Calculated properties

| crystal | symmetry | method | remark | Ea(H2(g) dissociative adsorption, r2SCAN) [eV] | energy of the H2 dissociation transition state with the r2SCAN functional [eV] |
|---|---|---|---|---|---|
| (010)-oriented Ag2HgGeSeS3 surface | Cm, No. 8 | DFT-r2SCAN | on (010), next to Hg and S | 0.81 | 0.81 |